{"compound": "polar-face SiO2/4H-SiC structure with one Si atom near the interface replaced by C", "system": "0.8 Å into the 4H-SiC from interface 1, the Si face, (0001), of 4H-SiC against SiO2", "method": "TASK", "remark": "one site in one model; the same calculation in HSE06 missed its lab check", "(0/-2) charge transition level above the VBM of 4H-SiC [eV]": 2.56}